First-principles data

Task: estimate the r2SCAN+rVV10 result for neodymium orthoborate (011) [Pnma] covered by hafnium tritelluride (001) [P2$_{1}$/m] (remark: this method failed a lab check: work of separation).
Answer: work of separation (WoS) 0.415 J/m^2